According to DD-r²SCAN, fluorine incorporated on the oxygen sublattice next to barium incorporated on the hafnium sublattice in monoclinic HfO2 (oxygen site having 3 hafnium neighbours, mean distance 2.08 Å, excess of spin-up over spin-down worth 1 μB at charge +2 and 0 μB at charge +1) (remark: such values missed their lab check) has a classical (Franck-Condon) emission energy for radiative electron capture at charge +2 of 4.03 eV.